Calculated properties

At the optB86b-vdW on r2SCAN geometries level, Cr solute in TaN (tantalum nitride) (space group P-62m) (rich limits from the elemental reference phases or the onset of spontaneous vacancy formation, neglecting secondary compound phases) (remark: the same calculation in r2SCAN missed its lab check; may not be converged with the cell's size; this route is in doubt) shows a Q (V_Ta mechanism, equilibrium, Ta-rich, from the most stable site) of 7.10 eV and an equilibrium activation energy for diffusion by the Ta vacancy mechanism, relative to its most stable site (N-rich limit) of 4.42 eV.

At the r2SCAN+rVV10//rev-vdW-DF2 level, Ir(MeCp)(cod) adsorbed on Ir(111) precovered with 7.4 O per nm² (1.61 nm² cell, cod: 1,5-cyclooctadiene) (remark: the same calculation in rev-vdW-DF2 missed its lab check on clean surfaces; includes a transfer of charge that depends on the cell, and is probably overstated) shows a ΔE$_{ads}$ (negative for stable adsorption) of -1.50 eV.

According to DD-RSH-CAM, Rh on Y's site in YAG (Y3Al5O12) (space group Ia-3d) has a r$_{min}$(Rh–O), charge state q = +2 of 1.96 Å, an off-center distance of the Rh dopant, charge state +2 of 0.56 Å, a r$_{min}$(Rh–O), charge state q = +1 of 1.97 Å, an off-center distance of the Rh dopant, charge state +1 of 0.54 Å, a r$_{min}$(Rh–O), charge state q = 0 of 2.06 Å and an off-center distance of the Rh dopant, charge state 0 of 0.31 Å.

According to HSE06 ΔSCF on r2SCAN+rVV10 geometries, a surface Hf atom (bonded to 6 O, and to O of the adsorbate; 1.1 Å below the adsorbate-free surface's top heavy atom) beside intact adsorbed iPrOH on OH-terminated m-HfO$_2$(001) (7.6 bridging OH nm⁻²) (surface coverage 0.95 nm⁻²) (remark: its lab check passed, but had no case like this; less sure for a transition metal in a compound) has a ΔBE(Hf 4f7/2) vs. the substrate peak of 0.05 eV.

According to LAK with a full core hole on r2SCAN geometries, an O atom (neighbours In at 2.00 Å (which has 5 O), In at 2.04 Å (6 O), In at 2.19 Å (6 O)) in In-Ga-O in the amorphous phase (In:Ga at. ratio 2:1) (defect-free, melt-quenched sample 8, broadened by 1 eV, energy scale aligned to the experimental peak of ZnO) (remark: such values missed their lab check; a learned potential made the glass) has an oxygen K-edge XAS onset (0.25 Mb cross-section threshold) of 531.46 eV, a center of mass of the O K-edge XAS spectrum between 528 and 548 eV of 538.43 eV, a photon energy of the 1st of 4 absorption maxima at the oxygen K edge of 533.1 eV, a position of the 2nd of 4 oxygen K-edge absorption peaks of 536.1 eV, an E$_{peak}$ (O K-edge absorption, peak 3 of 4) of 537.9 eV and an O K-edge XAS peak position (4th of 4 peaks) of 544.8 eV.

At the r²SCAN level, Mn migration by the interstitial mechanism in BN (space group F-43m) (path: the lowest for long-range travel, charge +2) (remark: a change of spin could lower the barrier; a rival form or path lies close; a doubtful electronic state; not checked against measurements) shows a migration energy E$_m$ at ΔV/V$_0$ = -1.5% (hydrostatic) of 2.844 eV, a migration energy E$_m$ at ΔV/V$_0$ = +1.5% (hydrostatic) of 2.720 eV, a migration energy at -2% biaxial strain in the (001) plane for the most favorable orientation of 2.805 eV, a migration energy at +2% biaxial strain in the (001) plane for the most favorable orientation of 2.559 eV, a diffusion barrier for the most favourable orientation under uniaxial [110] loading, strain -1% of 2.766 eV and a diffusion barrier for the most favourable orientation under uniaxial [110] loading, strain +1% of 2.758 eV.

At the HISS level, interstitial H near the interface of SiO2 on relaxed Si0.75Ge0.25(001) (8.6 Å into the Si0.75Ge0.25 from interface 1, bonded to 2 Si at charge +1, bonded to 1 Si at charge -1, Fermi level at the VBM of Si0.75Ge0.25, against H2 molecules) (remark: one site in one model; not checked against measurements) shows an E^f (q = +1) of 0.85 eV and an E^f (q = 0) of 1.83 eV.

According to r²SCAN, a Zn atom (with a share of the trapped electrons; neighbours O at 1.94, 1.97 and 2.12 Å; nearest metal Ga at 2.47 Å; 1.73 Å from the defect) at an O vacancy holding one H (charge -1; as H on metal; the missing O was bonded to 1 In, 1 Ga and 1 Zn; nearest metals Ga at 1.5 Å, Zn at 1.7 Å, In at 2.3 Å, Zn at 3.0 Å and Zn at 3.3 Å) in low-density a-InGaZnO$_4$ model with ρ = 5.24 g·cm⁻³ (remark: a learned potential made the glass; it may ionize in a larger cell; metals trap two of the electrons, and in HSE06 such forms are almost never as stable as charge +1) has a sphere-projected s population difference for the same atom (defective minus defect-free) of 0.07.

At the RPBE on rescaled r2SCAN geometries level, B hopping between interstitial positions in MoSi$_2$ (molybdenum disilicide) (space group I4/mmm) (remark: not checked against measurements) shows a diffusion barrier along [001] without ZPE correction of 2.03 eV and a migration energy E$_m$ along [001] including r2SCAN ZPE of 2.00 eV.

According to transition-state theory on ωB97M-V//r2SCAN+rVV10, the reaction O-GaCl2* + H2O → O-GaCl(OH)* + HCl (co-reactant's ligand exchange; following O-H* + GaCl3 → O-GaCl2* + HCl; the grafted Ga is bonded to one O and two OH of the surface) on OH-terminated β-Ga$_2$O$_3$(010) with 5.8 terminal OH/nm² plus 5.8 bridging OH/nm² (1.37 nm² surface cell) (remark: r2SCAN+rVV10 missed its lab check on barriers; the barrier may be largely the molecule's release from another site; the saddle may be that of another motion) has a log10 k (s⁻¹) for barrier crossing from the adsorbed state, 400 °C of 1.8.

According to HSE06, a Si atom (bonded to 3 N at 1.80 to 2.12 Å; 3.4 Å from the defect's centre; 6.3 Å into the amorphous Si3N4 from the other interface) at an N vacancy (charge -2; spin moment 1 μB; 4.6 Å into the amorphous Si3N4 from the interface) in a stack of SiO2 on Si3N4 (remark: one small model of the interface; atoms move off their sites) has a ground-state Si partial charge from intrinsic atomic orbitals of 0.59 e.

According to HSE06 on r2SCAN geometries, an O atom (bonded to 1 Ga and 3 Zn; 2.69 Å from the defect) at interstitial H (charge -1; as a hydroxyl; nearest metals Ga at 2.5 Å, Zn at 2.5 Å, Zn at 2.6 Å, Ga at 2.7 Å and In at 2.9 Å) in amorphous In-Ga-Zn oxide (In:Ga:Zn = 1:3:2) (remark: such values missed their lab check; a learned potential made the glass; metals trap two of the electrons, and in HSE06 such forms are almost never as stable as charge +1; includes a lasting rearrangement of the glass) has a ¹⁷O NMR quadrupolar coupling parameter C_Q of 3.05 MHz.

At the r2SCAN+rVV10 level, GaAs(110) + 26.6 O/nm² (adsorbed on the bare surface) (1.35 nm² surface cell) (remark: a rebuilt layer, which a real surface needn't reach) shows a ⟨q$_{Bader}$⟩ before modification, surface As sites taking up 3 added O of -0.71 e and a q_As from Bader analysis, averaged over surface As with 3 bonded added O, after modification of 1.79 e.

According to harmonic transition-state theory on RPBE//rev-vdW-DF2, the reaction Hf(CH3)* + H* → Hf* + CH4* on Hf/N-terminated HfN(100) (remark: the saddle is only one stage's, and another may be higher; a lower minimum lies just before the saddle; DFT didn't follow the whole path) has a log10 of the forward reaction rate per site in s⁻¹ at unit coverages and 200 °C of 2.4, a log10 of the forward reaction rate per site in s⁻¹ at unit coverages and 300 °C of 4.5 and a log10 of the forward reaction rate per site in s⁻¹ at unit coverages and 400 °C of 5.9.

At the r²SCAN level, a Si self-interstitial next to a substitutional As impurity (Si$_\text{i}$–As$_\text{Si}$) in Si (silicon) (spin magnetic moments of 1 and 0 μB in charge states +2 and +1, respectively, metastable in charge state +1) (remark: one charge is never the lowest (negative U); it has rearranged away from the named sites; the pair isn't bound at some charges; such energies were too low in their lab check) shows an E$_{em}$ for electron capture at q = +2 (vertical, if radiative) of 0.46 eV and an E$_{opt}$ (vertical), hole photoionization to the valence band from charge +2 of 0.31 eV.

At the LAK on r2SCAN geometries level, an O atom (bonded to 4 Zn; 3.02 Å from the defect) at an O vacancy with two H 4.3 Å away (charge 0; as two H on metals; the missing O was bonded to 4 In; the metals nearest to the vacant site are In at 2.2 Å, In at 2.7 Å, In at 2.7 Å, In at 2.9 Å and Zn at 3.0 Å) in In-Zn-O in the amorphous phase (In:Zn at. ratio 1:2) (remark: such values missed their lab check; a learned potential made the glass; includes a lasting rearrangement of the glass) shows a ¹⁷O NMR quadrupolar coupling parameter C_Q of 2.61 MHz.